First-principles data

Task: estimate the r²SCAN result for KLa₄Ti₃NbO₁₅ (space group No. 147).
Answer: average volume per atom 12 Å3/atom

Q: What does r2SCAN+rVV10 give for K₃AuCd₂Sn₂ (space group No. 12)?
A: The average volume per atom is 32 Å3/atom.

Task: estimate the r2SCAN+rVV10 result for KBa₄P₃ (space group No. 140).
Answer: average volume per atom 34 Å3/atom

Q: What does r²SCAN give for InSn₃Ge₄ (space group No. 215)?
A: The average volume per atom is 29 Å3/atom.